Calculated properties

r2SCAN gives La₂ScZrAs₄ (#10) a length of lattice vector a of 7.100 Å, a unit cell dimension b of 4.096 Å and a lattice constant c of 7.162 Å. PBEsol predicts that RaAg2SiS4 (I222) has a length of lattice vector a of 6.559 Å, a unit cell dimension b of 6.942 Å, a lattice constant c of 8.100 Å, a density ρ of 5.385 g/cm³, an avg. NN distance rNN of 2.356 Å and a mean nearest-neighbour (NN) distance of silver for a coordination number of 2 of 2.446 Å.